Calculated properties

| compound | method | remark | standard deviation over sites of the filled Kohn-Sham level of H (charge -1) [eV] |
|---|---|---|---|
| hydrogen interstitial in a-SnO2 | DD-PBE0 | a learned potential made the glass; leaves out levels buried in the valence band | 0.34 |
| interstitial H in amorphous In-Si oxide (In:Si = 5:1) | DD-PBE0 | a learned potential made the glass; leaves out levels buried in the valence band | 0.24 |